DFT results

When a (100)-oriented Zr4RhGa surface (I422, tetragonal) (film 13.3 angstroms in thickness) is calculated with DFT (r2SCAN), the work function is 3.31 eV. We ran DFT-PBEsol on Ta5MoC5 (P1, triclinic) and found that its density of states within about 0.4 eV of the Fermi level is 0.343 states/eV per atom and its energy of mixing from Mo6C5 and Ta6C5 in the C2/m structure is -7.506 meV/atom. When TiPdIn (P6_3/mmc, hexagonal) is calculated with DFT-PBEsol, the formation energy is -0.49 eV/atom. When Ag_Li (site 1 of 3) in Li3NpO4 (Fmmm, orthorhombic) (1 in every 12 substituted) is calculated with DFT (r2SCAN), the net spin moment of the cell is 8 μB and the largest spin moment on one atom is 1.824 μB.